Within the study of adsorption in HSE06 (starting from r2SCAN's structures), the (001) RhPd2Au3Be4 surface (space group Amm2) is found to have an E_ads(H) from HSE06 of -0.36 eV.